{"compound": "H4N2Sr", "space_group": "I4_1/amd, No. 141", "method": "DFT-r2SCAN", "remark": "has imaginary modes", "ωLO,max [1/cm]": 3461}
{"compound": "MgO6V2", "space_group": "C2/c, No. 15", "method": "DFT-r2SCAN", "ωLO,max [1/cm]": 1052}
{"compound": "BaCrO4", "space_group": "P2_1/c, No. 14", "method": "DFT-r2SCAN", "ωLO,max [1/cm]": 1005}
{"compound": "Sr2BN2F", "space_group": "Pnma", "method": "DFT-r2SCAN", "ωLO,max [1/cm]": 1778}
{"compound": "Al2InN3", "space_group": "Cmc2_1, No. 36", "method": "DFT-r2SCAN", "ωLO,max [1/cm]": 845}
{"compound": "F12Ta2V", "space_group": "P-1, No. 2", "method": "r²SCAN+U+rVV10 and HSE06", "ωLO,max [1/cm]": 739}
{"compound": "Ag2Cr2S6Sb", "space_group": "C2/m, No. 12", "method": "r²SCAN and HSE06", "ωLO,max [1/cm]": 398}
{"compound": "Li3In2(PO4)3", "space_group": "R-3", "method": "DFT-r2SCAN", "ωLO,max [1/cm]": 1282}